At the PET-OMAD-S (machine-learned potential) level, RhPd₈ [I4/mmm] shows a C44 of 75.66 GPa, a VRH Poisson's ratio of 0.393, a polycrystalline P-wave velocity of 4.728 km/s, a transverse sound velocity vt of the polycrystalline aggregate of 1.989 km/s and a Debye temperature ΘD from the average sound velocity of 275.1 K.